First-principles data

compound, case, method, remark, result
"H_i near the Si3N4/GaN interface, both polar faces of GaN", "3.7 Å into the GaN from interface 1, the Ga face, (0001), of GaN against Si3N4, bonded to 1 N at charge +1, bonded to 2 Ga at charge -1", r2SCAN, "one site in one model; one charge is only metastable; the H stays a proton, with its electrons on the stack's own atoms; the same calculation in HSE06 missed its lab check", transition level above valence band of GaN (+1/0) 2.61 eV
O vacancy plus F close to the interface between Al2O3 and the (0001) face of GaN, "1.1 Å into the amorphous Al2O3 from interface 1, the Ga face, (0001), of GaN against Al2O3", TASK, one site in one model; a metastable level in HSE06; its depth differs with its charge; the same calculation in HSE06 missed its lab check, transition level above valence band of GaN (0/-1) 2.53 eV